DFT results

1. CuI5Br4 [I-4]: r2SCAN+rVV10 principal component of the electric field gradient at the bromine nucleus 61.69 10²¹ V/m², bromine quadrupole asymmetry parameter 0.40, ν_NQR(⁷⁹Br) 236.4 MHz, ⁷⁹Br NQCC 460.5 MHz
2. Bi2O2BrCl3 [Cm]: r2SCAN+rVV10 principal component of the electric field gradient at the bromine nucleus 118.39 10²¹ V/m², bromine quadrupole asymmetry parameter 0.05, ν_NQR(⁷⁹Br) 442.1 MHz, ⁷⁹Br NQCC 883.7 MHz
3. Cs2PdBr6 [P-3m1]: r2SCAN+rVV10 principal component of the electric field gradient at the bromine nucleus 57.73 10²¹ V/m², bromine quadrupole asymmetry parameter 0.08, ν_NQR(⁷⁹Br) 215.67 MHz, ⁷⁹Br NQCC 430.93 MHz